Computed values

When Li2CoHfF8 (space group I-4) is calculated with PBE+U, the total magnetic moment per atom is 0.2 μB/atom.
When tetragonal IrMn (space group P4/mmm, #123) (+3% [110] uniaxial strain, lateral dimensions fixed) is calculated with PBE (remark: doubtful), the total magnetic moment per atom is 0.6 μB/atom.
When a two-dimensional crystal of CoPd5Br2 is calculated with PBEsol, the total magnetic moment per atom is 0.5 μB/atom.
When rhombohedral LiV4Fe3O12 (space group R-3, #148) is calculated with PBE+U, the total magnetic moment per atom is 0.8 μB/atom.
When orthorhombic Eu2CdSi3 (space group Fddd, #70) is calculated with PBE+U, the total magnetic moment per atom is 2.4 μB/atom.
We ran PBE on MnTiP2 (space group P-3m1) and found that its total magnetic moment per atom is 0.6 μB/atom.
We ran r²SCAN on triclinic Cs2RbCoF6 (space group P-1, #2) and found that its total magnetic moment per atom is 0.4 μB/atom.
We ran PBE on tetragonal HfVO4 (space group P4/mmm, #123) (in the unit cell of HfZrO4) and found that its total magnetic moment per atom is 0.2 μB/atom.
When tetragonal SrCoF4 (space group I4/mcm, #140) is calculated with r²SCAN, the total magnetic moment per atom is 0.5 μB/atom.
When rhombohedral Bi2FeAlO6 (space group R3, #146) (under biaxial strain of +0.75% in the (0001) plane) is calculated with PBE, the total magnetic moment per atom is 0.5 μB/atom.
When unstrained MnFeCoNi (fcc, Fm-3m) is measured, the saturation moment per atom is 0.19 μB (as-cast, not at 0 K). When orthorhombic MnFeCoNi (space group Pmm2, #25) (under biaxial strain of +0.8% in the (001) plane) is calculated with r2SCAN+rVV10, the total magnetic moment per atom is 2.1 μB/atom.
When monoclinic Li4Nb3Mn3Te2O16 (space group Cm, #8) (+2.4% [010] uniaxial strain, lateral dimensions fixed) is calculated with r²SCAN (remark: not the ground state), the total magnetic moment per atom is 0.5 μB/atom.
When rhombohedral Mn2S3 (space group R-3c, #167) is calculated with LDA (remark: not the ground state), the total magnetic moment per atom is 0.8 μB/atom.
We ran WC on monoclinic IrRhCo2 (space group Cm, #8) (+1% uniaxial strain parallel to [010]) and found that its total magnetic moment per atom is 0.6 μB/atom.
We ran rev-vdW-DF2 on VSnS2Se2 (space group P3m1) (+2.25% biaxial strain in the (0001) plane) and found that its total magnetic moment per atom is 0.2 μB/atom.
When rhombohedral SrTi2HfO6 (space group R32, #155) is calculated with LDA, the total magnetic moment per atom is 0.0 μB/atom.